compound & symmetry & system & theory & remark & result \\
\hline
SiN2 & Pa-3 & - & DFT (LDA) & - & lowest zone-centre optic mode frequency (negative when imaginary) 408.4 1/cm; average ε$_{∞}$ 5.462; zero-frequency electronic refractive index (directional average) 2.337; n$_{e}$ − n$_{o}$ 0.000 \\
hexagonal CoPd$_{5}$ & P$\bar{6}$2m, No. 189 & +2.25% biaxial (10$\bar{1}$0) strain at constant perpendicular cell length & DFT-PBEsol & - & lowest zone-centre optic mode frequency (negative when imaginary) 91.56 1/cm \\
trigonal Sn$_{7}$Ge$_{3}$PbSi & P3m1, No. 156 & at 4.5 gigapascals & DFT (r2SCAN) & - & lowest zone-centre optic mode frequency (negative when imaginary) 24.17 1/cm \\
rhombohedral ZnGeTe$_{2}$ & R3m, No. 160 & - & rev-vdW-DF2 & - & lowest zone-centre optic mode frequency (negative when imaginary) 41.73 1/cm \\
cubic LiTiRhPb & F$\bar{4}$3m, No. 216 & under uniaxial strain of +1% in the [001] direction, other dimensions fixed & DFT-PBEsol & - & lowest zone-centre optic mode frequency (negative when imaginary) 160.9 1/cm; average ε$_{∞}$ 23.02; zero-frequency electronic refractive index (directional average) 4.798 \\
rhombohedral Mg$_{2}$Pd$_{3}$As & R$\bar{3}$m, No. 166 & - & DFT (r2SCAN) & - & lowest zone-centre optic mode frequency (negative when imaginary) -57.44 1/cm \\
tetragonal GaVO$_{4}$ & I$\bar{4}$, No. 82 & at 2 gigapascals & DFT-PBEsol & - & lowest zone-centre optic mode frequency (negative when imaginary) 114.7 1/cm \\
TiVMo2O6 & R3 & - & DFT (r2SCAN) & doubtful & lowest zone-centre optic mode frequency (negative when imaginary) 57.67 1/cm \\
BaMgZrSe4 & P4/nbm & - & DFT (r2SCAN) & - & lowest zone-centre optic mode frequency (negative when imaginary) 35.08 1/cm; average ε$_{∞}$ 4.672; zero-frequency electronic refractive index (directional average) 2.162; n$_{e}$ − n$_{o}$ -0.040 \\
hexagonal Ti$_{3}$Pb & P6$_{3}$/mmc, No. 194 & - & MACE-MPA-0 (machine-learned potential) & - & lowest zone-centre optic mode frequency (negative when imaginary) 55.39 1/cm \\
ZrNb4 & C2/m & - & DFT-PBEsol & - & lowest zone-centre optic mode frequency (negative when imaginary) 58.06 1/cm \\
tetragonal Pd$_{2}$AuZn$_{3}$ & P4/mmm, No. 123 & +1.5% biaxial (001) strain at constant perpendicular cell length & DFT (r2SCAN) & - & lowest zone-centre optic mode frequency (negative when imaginary) 52.90 1/cm \\